Computed values

AgCu2 (P3112, No. 151) by r2SCAN+SOC => mean density of states in a window of roughly ±0.2 eV centred on EF 0.238 states/eV per atom
PtNiCu3 (Imm2), (110) surface, 4.2 Å film by r2SCAN => mean density of states in a window of roughly ±0.2 eV centred on EF 0.864 states/eV per atom
Rh7Ni2 (0001) (P-31m, No. 162), d_slab = 12.8 Å by r2SCAN => mean density of states in a window of roughly ±0.2 eV centred on EF 1.178 states/eV per atom, spin polarization around the Fermi energy -8.65 %, largest on-site spin moment 1.081 Bohr magnetons
Ca4Al2N, slab model of the (110) surface, approximately 8 Å thick, indexed in the ordered unit cell, with Ba on the outermost Ca sites by r2SCAN => mean density of states in a window of roughly ±0.2 eV centred on EF 0.435 states/eV per atom